Computed values

free-standing Hf0.5Zr0.5O2 slab (parent phase: polar orthorhombic Pca21, orientation: (111), cation layers: 3), polar axis c, Hf and Zr in alternate planes, in-plane lattice relaxed, with areas as cut, bare by r2SCAN on r2SCAN+rVV10 geometries (remark: not checked against measurements) -> relative energy of the parent bulk polymorph, referenced to bulk monoclinic P21/c 54.6 meV per cation, electron potential energy in vacuum outside the positive polar surface minus that outside the negative one -1.20 eV
free-standing HfO2 slab (parent phase: polar orthorhombic Pca21, orientation: (001), cation layers: 6), polar axis c, with 2 H2O taken up on each face per 26 Å² cell, faces named by its polarization as cut by HSE06 on r2SCAN+rVV10 geometries (remark: not checked against measurements) -> relative energy of the parent bulk polymorph, referenced to bulk monoclinic P21/c 72.4 meV per cation
free-standing ZrO2 slab (parent phase: polar orthorhombic Pca21, orientation: (111), cation layers: 5), polar axis c, 1×2 cell, with 3 × (OH⁻ added on the positive face and H⁺ added on the negative face) per 92 Å² cell by PBEsol on r2SCAN+rVV10 geometries (remark: not checked against measurements) -> relative energy of the parent bulk polymorph, referenced to bulk monoclinic P21/c 52.3 meV per cation